DFT results

| crystal | system | method | remark | Eth (thermochemical, 0 K) [eV] |
|---|---|---|---|---|
| dissociative electron capture by gaseous Ir(CO)₄ to form the Ir(CO)₃⁻ anion and neutral CO | - | B2GP-PLYP-D3(BJ)//ωB97X-D3(BJ) | not checked against measurements | -1.35 |
| dissociative attachment process e + TeH(CF₃) → H⁻ + Te(CF₃) in the gas phase | - | PBE0-D3(BJ)//ωB97X-D3(BJ) | not checked against measurements | 2.10 |
| electron-induced dipolar dissociation of gaseous WI₃ into I⁻ and WI₂⁺ | - | r²SCAN-D4//ωB97X-D3(BJ) | not checked against measurements | 7.70 |
| the gas-phase dissociative ionization e⁻ + Pd(allyl)2 → Pd(allyl)⁺ + allyl + 2 e⁻ | - | r²SCAN-D4//ωB97X-D3(BJ) | not checked against measurements | 9.35 |
| gas-phase dissociative ionization e⁻ + Ru(dmbd)(CO)3 → Ru(CO)3⁺ + dmbd + 2 e⁻ | dmbd: 2,3-dimethylbutadiene | r²SCAN-D4//ωB97X-D3(BJ) | not checked against measurements | 10.53 |
| gas-phase ion-pair formation e⁻ + TeH(iPr) → Te(iPr)⁺ + H⁻ + e⁻ | - | CCSD(T)//ωB97X-D3(BJ) | not checked against measurements | 10.08 |
| gas-phase ion-pair formation e⁻ + c-C4HF7 → C4HF6⁺ (SMILES F[C]1C(F)C(F)(F)C1(F)F) + F⁻ + e⁻ | parent molecule: heptafluorocyclobutane | PBE0-D3(BJ)//ωB97X-D3(BJ) | not checked against measurements | 11.04 |
| gas-phase dissociative ionization e⁻ + SnMeI2 → SnI2⁺ (rearranged) + CH3 + 2 e⁻ | - | CCSD(T)//ωB97X-D3(BJ) | not checked against measurements | 9.83 |
| the gas-phase dissociative ionization e⁻ + MoCl(NCMe)2 → MoCl(NCMe)⁺ + MeCN + 2 e⁻ | NCMe: acetonitrile | B2GP-PLYP-D3(BJ)//ωB97X-D3(BJ) | not checked against measurements | 7.10 |
| dissociative attachment process e + SiOClBr → Cl⁻ + SiOBr in the gas phase | - | r²SCAN-D4//ωB97X-D3(BJ) | not checked against measurements | 0.60 |
| dissociative electron ionisation of an isolated WO₂H molecule giving neutral W(O)H, O⁺ and 2 outgoing electrons | - | PBE0-D3(BJ)//ωB97X-D3(BJ) | not checked against measurements | 21.00 |
| gas-phase dissociative ionization e⁻ + GeCl4(py) → GeCl3(py) + Cl⁺ + 2 e⁻ | py: pyridine | B2GP-PLYP-D3(BJ)//ωB97X-D3(BJ) | not checked against measurements | 16.18 |
| gas-phase dissociative electron attachment e⁻ + MoCl(NMe2) → Mo(NMe2)⁻ + Cl | - | r²SCAN-D4//ωB97X-D3(BJ) | not checked against measurements | 4.21 |
| electron-impact ion-pair formation from gas-phase CH₂(SiH₃)₂ yielding rearranged CH₂SiH₃⁺ and the SiH₃⁻ anion | parent molecule: 1,3-disilapropane | ωB97M-V//ωB97X-D3(BJ) | not checked against measurements | 9.18 |
| gas-phase DEA channel AlH(OH)₂ + e⁻ → AlH(OH) + OH⁻ | - | r²SCAN-D4//ωB97X-D3(BJ) | not checked against measurements | 3.71 |
| dissociative electron capture by gaseous Os(OH)₃ to form the Os(OH)₂⁻ anion and neutral OH | - | ωB97M-V//ωB97X-D3(BJ) | not checked against measurements | 1.94 |